At the LAK on r2SCAN geometries level, an O atom (bonded to 1 In, 1 Ga and 1 Zn at 1.86 to 2.13 Å) in amorphous InGaZnO4 (defect-free, quenched sample 8) (remark: such values missed their lab check; a learned potential made the glass) shows a ¹⁷O NMR quadrupolar coupling parameter C_Q of -4.07 MHz. At the r2SCAN+rVV10 level, the reaction Si-O + H2 → Si-H + H-O of one molecule with one Si-O bond in amorphous carbon-doped silicon oxide (SiCOH) with a methyl/Si molar ratio of two thirds (represented by Si27C18O45H54) (one representative site, d(Si–O) = 1.64 Å, ∠Si–O–Si = 138°, attacked Si bound to 3 O + 1 C, leaving O to 2 Si) (remark: barely checked against measurements; the glass is a bond-switching model; probably about 0.2 eV too low, to judge by coupled cluster on molecules) shows a ΔE‡ (relative to the separated gas molecule and glass) of 2.74 eV and an activation energy relative to the molecule's lowest-energy state next to the bond of 2.80 eV. At the PBE0-D3(BJ)/SMD//B3LYP-D4 level, the reaction in water of the HF2⁻ anion with the silicon nitride model compound Si(NH2)2(OH)-NHSiH3 to break the Si–N bond (3 additional explicit water molecules, 1 M etchant, associative pathway, not the lowest path found) (remark: this method missed its lab check; ωB97M-V's Si-N barriers are far below those from measured etch rates) shows a ΔG‡ at 25 °C (maximum rise in G from the reactants or any prior minimum) of 78.4 kJ mol⁻¹. According to DFT-r2SCAN, an O atom (bonded to 2 In and 2 Zn at 2.00 to 2.26 Å) in non-crystalline In-Zn oxide of metal composition In:Zn = 1:2 (melt-quench model no. 2, without defects) (remark: such values missed their lab check; a learned potential made the glass) has a ¹⁷O NMR quadrupolar coupling parameter C_Q of 2.84 MHz and an electric field gradient asymmetry parameter of 0.26. At the PBEsol ΔSCF on r2SCAN+rVV10 geometries level, an I atom (bonded to Si of the surface) of intact adsorbed SiH2I2 on bare NiSi (010) substrate (Pnma axes, b < a, c) (adsorption density 0.89 nm⁻²) (remark: not checked against measurements; the thin slab distorts; the surface is metastable, as it has a lower form; partly dissociated, with a bond stretched by over 18%; at best metastable, as a reacted form is lower) shows an I 3d5/2 binding energy shift relative to I bonded to Si in gas-phase SiH2I2 (work function of the adsorbate-free surface added) of -2.25 eV. According to transition-state theory on HSE06-D3(BJ)//r2SCAN+rVV10, the reaction Cl* + Si2H6 → SiH3* + SiH3Cl on dimerized Si(100)-(2×1) surface saturated with one Cl atom per dimer atom (supercell area 1.18 nm², p_gas = 10 Pa) (remark: r2SCAN+rVV10 missed its lab check on sticking probabilities; a higher saddle may lie on the way; a lower, reacted state exists; the saddle covers only part of the step; with estimated vibrations) has a log10 of the net rate per site in s⁻¹ at 150 °C, ignoring competing reactions of -24.4, a log10 of the net rate per site in s⁻¹ at 250 °C, ignoring competing reactions of -19.6, a log10 of the net rate per site in s⁻¹ at 350 °C, ignoring competing reactions of -16.3 and a log10 of the net rate per site in s⁻¹ at 450 °C, ignoring competing reactions of -14.0. According to RPBE ΔSCF on r2SCAN+rVV10 geometries, an N atom (in C6H18N3Sn; bonded to 2 C and Sn) of reacted Sn(NMe2)4 (split into C6H18N3Sn (on Rh) and C2H6N (on Rh)) on uncovered (111) face of rhodium (adsorption density 1.01 nm⁻²) (remark: its lab check passed, but had no case like this; other products may be lower; the hole is probably overscreened in this small cell; a charge-transfer final state, so the main line may lie higher) has a N 1s core-level binding energy (CLBE, Fermi-level reference, aligned to one measured peak) of 397.96 eV. According to DFT-r2SCAN, an In atom (with a share of the trapped electrons; neighbours O at 2.21, 2.32 and 2.37 Å; H at 2.26 Å; nearest metal Ga at 3.14 Å; 2.02 Å from the defect) at an O vacancy holding one H (charge -1; as H on metal; the missing O was bonded to 1 In and 3 Ga; nearest metals In at 2.0 Å, Ga at 2.1 Å, Ga at 2.2 Å, Ga at 2.4 Å and Ga at 3.2 Å) in non-crystalline In-Ga oxide of metal composition In:Ga = 1:2 (remark: such values missed their lab check, which had only other elements; a learned potential made the glass; metals trap two of the electrons, and in HSE06 such forms are almost never as stable as charge +1) has a C_Q (e²qQ/h) of ¹¹⁵In of -260 MHz and an electric field gradient asymmetry parameter of 0.41. According to PBEsol + Landauer transport, Cu at the (10-13)[1-210] symmetric tilt boundary in hexagonal close-packed Ru (substitutional solute on the Ru site, 2.25 atoms nm⁻²) (remark: the same calculation in r2SCAN missed its lab check on pure metals' clean boundaries; may not be converged) has a solute-induced increase in specific grain boundary resistance of 0.096 fΩ m², a RA product of 0.416 fΩ m², a mean probability of electron backscattering at the interface of 42.1 % and a Landauer conductance per unit area of 1.011 ×10¹⁵ S/m². At the rev-vdW-DF2 level, cyclo[C(CCH3)CCHCHCH] adsorbate on the Si-terminated (111) surface of NiSi2 shows a Bader net charge Q_ads of -1.82 e, a change in work function due to adsorption of one adsorbate per 1.15 nm² of -0.49 eV and a largest harmonic frequency of the adsorbed species of 3126 cm-1. According to rev-vdW-DF2, a pseudomorphic Ag film on Rh(111) (remark: the same calculation in r2SCAN+rVV10 missed its lab check on wetting) has a differential formation energy per atom of monolayer 1, unstrained bulk metal reference (wetting if negative) of -0.20 eV, a layer 2 addition energy per atom, relative to the equilibrium bulk metal of 0.10 eV, a layer 3 addition energy per atom, relative to the equilibrium bulk metal of 0.13 eV, a difference in surface energy between the 1 ML-covered and clean substrate, film atoms referenced to the bulk metal of -0.51 J m⁻², an adsorption energy per atom of the first monolayer, free-atom reference (positive = exothermic) of 2.97 eV and an energy per atom to bury the first monolayer beneath the top substrate layer of 0.76 eV. According to transition-state theory on ωB97M-V//r2SCAN+rVV10, the reaction MoO2Cl* + H2 → MoHO2* + HCl on amorphous Ta2O5 with 4.7 OH per nm², carrying the product of O-H* + MoO2Cl2 → O-MoO2Cl* + HCl (1.27 nm² cell, gas at 10 Pa) (remark: not checked against measurements; one patch of a glass that a learned potential made; the precursor's own reaction is doubtful; the reference surface relaxed to a lower form; the slab has a lower form) has an Arrhenius Ea of the reaction from the adsorbed state at 250 °C of 1.52 eV, a log10 of the surface reaction rate constant relative to the adsorbed state, k in s⁻¹, T = 250 °C of -4.5, a log10 of the rate constant of the reverse reaction in s⁻¹ at 250 °C of 7.8 and a log10 of the reactive uptake coefficient at 250 °C of -17.5. According to DFT (LDA), HfO2 + 3.12 at.% Mn (cation basis), orthorhombic Pbca, antipolar, with 1.56% of O sites empty to balance the dopant charge (σ = 0, single SQS configuration, Hf31MnO63) (remark: not checked against measurements) has a min(apc, bpc, cpc) of 4.946 angstrom, an intermediate pseudocubic lattice parameter of 5.013 angstrom and a long-axis lattice parameter of the pseudocubic cell of 5.173 angstrom. At the scalar-relativistic LDA level, the isolated neutral Al–V diatomic system (spin-polarized (unrestricted), lowest state found) (remark: unlike r2SCAN's) shows a number of unpaired electrons (nα − nβ) at r = 0.8 Å of 2. At the DFT-r2SCAN level, the 12 Zn atoms in non-crystalline In-Zn oxide of metal composition In:Zn = 5:1 (melt-quench model no. 2, without defects) (remark: not checked against measurements; a learned potential made the glass) shows a mean Zn 1s core-level binding-energy shift in the initial-state approximation for the 8 sites bonded to 4 O, with respect to the mean of all Zn sites of -0.07 eV and a mean Zn 1s core-level binding-energy shift in the initial-state approximation for the 4 sites bonded to 5 O, with respect to the mean of all Zn sites of 0.15 eV. At the transition-state theory on r2SCAN+rVV10 level, the reaction O-H* + IMe → O* and (IMe·H)* (IMe = 1,3-dimethylimidazol-2-ylidene) on amorphous Al2O3 with 7.2 OH per nm² (1.11 nm² cell, gas at 10 Pa) (remark: this method missed its lab check on sticking probabilities; no saddle was found; one patch of a glass that a learned potential made; the product can fall back, so it assumes a further step that takes 1 s; the slab has a lower form) shows a log10 of the net rate per site in s⁻¹ at 150 °C, ignoring competing reactions of -1.5, a log10 of the net rate per site in s⁻¹ at 250 °C, ignoring competing reactions of -1.3, a log10 of the net rate per site in s⁻¹ at 350 °C, ignoring competing reactions of -1.3 and a log10 of the net rate per site in s⁻¹ at 450 °C, ignoring competing reactions of -2.6. At the DFT-r2SCAN level, a substitutional Be impurity at the Si site in 4H-silicon carbide (most favourable atomic arrangement for each defect charge) (remark: not checked against measurements) shows a relaxation volume of the defect with charge -2, electron chemical potential at the VBM of -0.6 Å^3, a relaxation volume ΔV_rel of the -2 charge state, Fermi energy at the conduction band edge of -1.3 Å^3, a strain derivative of the defect formation energy, dE_f/dε, for biaxial tension in the (001) plane, q = -2, EF at the VBM of 80 meV/% and a dE_f/dε (uniaxial stress ∥ [100], tensile ε > 0, q = -2, EF = E_VBM) of 32 meV/%. According to r2SCAN-D4/SMD//B3LYP-D4, the reaction in water of the H2F3⁻ anion with the silicon nitride model compound Si(NH2)2(OH)-NHSiH3 to break the Si–N bond (3 additional explicit water molecules, 1 M etchant, associative pathway, not the lowest path found) (remark: this method missed its lab check; ωB97M-V's Si-N barriers are far below those from measured etch rates) has a ΔG‡ at 25 °C (maximum rise in G from the reactants or any prior minimum) of 42.4 kJ mol⁻¹. At the rev-vdW-DF2//r2SCAN+rVV10 level, the reaction AlCl3(g) → AlCl2* + Cl* (dissociative adsorption; AlCl2 goes to the N atom and Cl to the Ga atom) at two bonded surface atoms (bare Ga and bare N) on clean GaN(11-20) (1.14 nm² cell) (remark: not checked against measurements) shows a binding energy of the reactant to the surface (negative if bound) of -3.11 eV and a reaction energy ΔE (separated reactants → product) of -1.75 eV. According to r2SCAN+rVV10 with spin–orbit coupling, substitutional Ni on the Mo site in freestanding 2H-MoTe2 monolayer (remark: such values missed their lab check) has a (+/2+) CTL above the VBM of -0.62 eV, a (+/2+) CTL below the CBM of 1.66 eV, a defect level ε(+2/+1) with respect to the vacuum level of -5.57 eV, a (0/+) CTL above the VBM of 0.12 eV, a (0/+) CTL below the CBM of 0.92 eV and a defect level ε(+1/0) with respect to the vacuum level of -4.83 eV. At the CCSD(T)//PBE0-D3(BJ) level, the gas-phase reaction ZnH(NH2) → Zn + NH3 (remark: not checked against measurements) shows a ΔH‡ (298 K), one step of 262.7 kJ mol⁻¹. At the DFT-r2SCAN level, Co substitutional for Cu at the θ-CuAl2 (211) twin boundary (solute swapped for a Cu atom 0.5 Å from the plane of the boundary, one per 0.74 nm² of boundary area) (remark: not checked against measurements) shows a solute binding energy relative to a substitutional site in bulk CuAl2, negative if bound of -0.12 eV. At the transition-state theory on ωB97M-V//r2SCAN+rVV10 level, the reaction O-H* + HfCl4 → O-HfCl3* + HCl on β-Si3N4(0001) surface terminated with 6.0 OH nm⁻² and 6.0 NH nm⁻² (supercell area 1.50 nm², p_gas = 10 Pa) (remark: r2SCAN+rVV10 missed its lab check on sticking probabilities; a lower path may exist; includes a surface proton's move; the slab has a lower form) shows a log10 of the net rate per site in s⁻¹ at 150 °C, ignoring competing reactions of -6.6, a log10 of the net rate per site in s⁻¹ at 250 °C, ignoring competing reactions of -3.0, a log10 of the net rate per site in s⁻¹ at 350 °C, ignoring competing reactions of -1.3 and a log10 of the net rate per site in s⁻¹ at 450 °C, ignoring competing reactions of -1.2. At the rev-vdW-DF2//r2SCAN+rVV10 level, the etch reaction AlF3(s) + 3 H(Me2amd)(g) → Al(Me2amd)3(g) + 3 HF(g) (Me2amd = N,N'-dimethylacetamidinate) of AlF3 bulk phase in R-3c (remark: only r2SCAN+rVV10 has a lab check's verdict) shows an overall ΔE per removed atom of 3.76 eV.